compound  space group  case  theory  remark  result
GaAs  F-43m  N on As's site at the As core of the 90° Shockley partial, Burgers vector 1/6⟨112⟩, line along ⟨110⟩, glide plane (111), core structure: glide set, with the double-period reconstruction, one defect per 16.0 Å of line  r²SCAN  not checked against measurements  charge transition level ε(0/-2) at the dislocation core, relative to the bulk VBM 0.49 eV
GaP  F-43m  Cu on Ga's site at the Ga core of the Lomer edge dislocation, Burgers vector 1/2⟨110⟩, line along ⟨110⟩, glide plane (001), core structure: 5/7 ring, one defect per 15.4 Å of line  r²SCAN  not checked against measurements; the crystal between the cell's cores is strongly sheared  charge transition level ε(+1/0) in the bulk, relative to the VBM 0.02 eV; charge transition level ε(0/-1) in the bulk, relative to the VBM 0.19 eV; charge transition level ε(-1/-2) in the bulk, relative to the VBM 0.63 eV
Si  Fd-3m  Cu on Si's site at the 90° Shockley partial, Burgers vector 1/6⟨112⟩, line along ⟨110⟩, glide plane (111), core structure: glide set, with the double-period reconstruction, one defect per 15.4 Å of line  r²SCAN  not checked against measurements  charge transition level ε(+1/0) in the bulk, relative to the VBM 0.09 eV; charge transition level ε(0/-1) in the bulk, relative to the VBM 0.30 eV; charge transition level ε(-1/-2) in the bulk, relative to the VBM 0.74 eV
InP  F-43m  Mg on In's site at the In core of the 30° Shockley partial, Burgers vector 1/6⟨112⟩, line along ⟨110⟩, glide plane (111), core structure: glide set, with its core atoms paired along the line, one defect per 16.7 Å of line  HSE06 on r2SCAN geometries  not checked against measurements; includes the potential of a charged line, which depends on the cell  charge transition level ε(+1/-1) at the dislocation core, relative to the bulk VBM 1.15 eV
GaSb  F-43m  Mg on Ga's site at the Ga core of the 90° Shockley partial, Burgers vector 1/6⟨112⟩, line along ⟨110⟩, glide plane (111), core structure: glide set, with the double-period reconstruction, one defect per 17.3 Å of line  r²SCAN  not checked against measurements; includes the potential of a charged line, which depends on the cell  charge transition level ε(0/-1) at the dislocation core, relative to the bulk VBM 0.11 eV